DFT results

r2SCAN+rVV10 shifted to the HSE06 gap gives BiBrSbSe (R-3m, rhombohedral) a refractive index n (λ → ∞) of 3.53, a high-frequency dielectric constant ε<sub>∞</sub> of 12.4, a 589 nm refractive index of 3.56, a birefringence in the long-wavelength limit of 0.192, an optical anisotropy Δn (589 nm) of 0.652 and a direct absorption edge (α = 1 μm⁻¹) of 0.59 eV.